First-principles data

With r2SCAN, we obtain for tetragonal SrRh4Si3 (space group P4/mmm) a ħω_p of 4.26 eV, a vF,rms of 5.84 ×10⁵ m/s, an electrical resistivity times electron MFP of 16.6 ×10⁻¹⁶ Ω m², a minimum plasma frequency of 4.24 eV, a highest plasma frequency ωp in any direction of 4.32 eV and a ρ × λ (best axis) of 15.9 ×10⁻¹⁶ Ω m².